Calculated properties

formula  symmetry  functional  remark  result
Zr2CoSi  Pmc21  r2SCAN  -  nearest-neighbour Co–Si distance 2.46 angstrom; nearest-neighbour Zr–Co distance 2.68 angstrom
Cs2UAs2O9  Pmmn  r2SCAN  -  mean Cs Bader volume 37.5 Å³; mean U Bader volume 15.2 Å³; mean As Bader volume 8.6 Å³; mean O Bader volume 18.0 Å³
CEr2F2  P-3m1, no. 164  r2SCAN  4f levels left out  calculated minimum direct band gap 1.64 eV
CaIrZn2  Cmcm, no. 63  r2SCAN  -  nearest-neighbour Ir–Zn distance 2.55 angstrom; nearest-neighbour Ca–Ir distance 2.91 angstrom
Bi2O12S3  C2/c, no. 15  r2SCAN  -  nearest-neighbour S–O distance 1.47 angstrom; nearest-neighbour Bi–O distance 2.26 angstrom
Y6GeAs2S3  C2/m  r2SCAN  -  absorption cross section per unit volume of a small sphere in water from 400 to 700 nm 13 μm²/μm³; absorption cross section per unit volume of a small sphere in water from 700 to 1350 nm 17 μm²/μm³
Fe2HfIn  Pmma, no. 51  r2SCAN  -  net magnetization 0.0 Bohr magnetons per atom
AgGaS5Zn3  P1, no. 1  r2SCAN+SOC  -  SOC-induced valence-band spin splitting 0.00 meV; conduction band spin-splitting energy 0.00 meV
Ca2Li3PaSe6  C2/m, no. 12  r2SCAN  -  convex hull distance ΔE_hull 0.0 meV atom⁻¹; atomisation energy per atom 4.33 eV atom⁻¹; ρ 4.70 g/cm^3; DFT+SOC formation energy -1.798 eV atom⁻¹
OsSi2Zr2  P4/mbm, no. 127  r2SCAN  -  unscreened Drude plasma energy 1.96 eV; minimum unscreened plasma energy over polarizations 1.84 eV; ħω of the lowest plasmon 19.24 eV; solar absorptance of an opaque sample 48 %; visible light transmittance of a 10 nm film 21 %; width of the hyperbolic region 0.00 eV
Ga3Ir2Ni3  Cmmm, no. 65  r2SCAN  -  D(E_F) 0.49 per eV per atom
B2BeLi2O5  C2/c, no. 15  r2SCAN  -  hole effective mass at 16° from the normal to the ab plane 2.9 mₑ; effective hole mass along a direction 16° from the a axis 9.3 mₑ; b-axis hole mass m_h,b 10 mₑ
As6CoFe  C2/m, no. 12  r2SCAN  -  nearest-neighbour Co–As distance 2.34 angstrom; nearest-neighbour Fe–As distance 2.36 angstrom
Ba2CuO6W  I4/mmm, no. 139  r2SCAN  -  average QTAIM charge of Ba 1.61 e; average QTAIM charge of Cu 1.25 e; average QTAIM charge of W 3.07 e; average QTAIM charge of O -1.26 e
YCo2GeC  Cmcm  r2SCAN  -  plasma frequency ω_p 2.90 eV; √⟨v_F²⟩ 3.74 ×10⁵ m/s; ρ_0λ product 23.2 ×10⁻¹⁶ Ω m²; lowest free-carrier plasma energy 2.85 eV; maximum plasma frequency 2.97 eV; resistivity–mean free path product along the best axis 22.8 ×10⁻¹⁶ Ω m²
LaCu2GaSi  P4/nmm  r2SCAN  -  ε_2^inter(0.5 eV) 53; ε_2^inter(0.75 eV) 30; ε_2^inter(1 eV) 21; ε_2^inter(1.25 eV) 16; ε_2^inter(1.5 eV) 14; ε_2^inter(2 eV) 14